Sc4Bi3Se in Cmmm, Immm order with 42% unlike pairs
functional: SevenNet-0 (machine-learned potential)
energy relative to the ordered Cmmm structure: 0.000 meV atom⁻¹

manganese tin tantalum oxide (MnSn2TaO8) in No. 35
functional: MACE-MPA-0 (machine-learned potential)
energy relative to the ordered Cmmm structure: -4.172 meV atom⁻¹

ordered Zr0.75Ti0.25Se2 in No. 44
functional: HSE
energy relative to the ordered Cmmm structure: 1.393 meV atom⁻¹

ordered Ba0.25Ca0.75S in No. 65, ordered Imma structure
functional: RPA@r²SCAN
energy relative to the ordered Cmmm structure: 0.011 meV atom⁻¹

nickel niobium oxide (NiNb2O6) in No. 113
functional: N12
remark: doubtful: it includes the strain energy of another functional's geometry
energy relative to the ordered Cmmm structure: -42.97 meV atom⁻¹

ordered ScTe0.75Se0.25 in No. 65, ordered Imma structure with 42% unlike-atom pairs
functional: WC
remark: doubtful: it includes the strain energy of another functional's geometry
energy relative to the ordered Cmmm structure: 0.009 meV atom⁻¹

ordered PbS0.25Se0.25Te0.5 in No. 74, ordered Imma structure with 46% unlike-atom pairs
functional: HSE
energy relative to the ordered Cmmm structure: -42.26 meV atom⁻¹

Na2PbI4 in P2/m
functional: B1WC
remark: doubtful: it includes the strain energy of another functional's geometry
energy relative to the ordered Cmmm structure: 40.65 meV atom⁻¹

HfTi2Zn2Al2 intermetallic in No. 12
functional: r²SCAN-L
remark: doubtful: it includes the strain energy of another functional's geometry
energy relative to the ordered Cmmm structure: -1.588 meV atom⁻¹

Sc4CSeS2 in No. 74, ordered Imma structure with 62% unlike-atom pairs
functional: BLYP
remark: doubtful: it includes the strain energy of another functional's geometry
energy relative to the ordered Cmmm structure: 71.21 meV atom⁻¹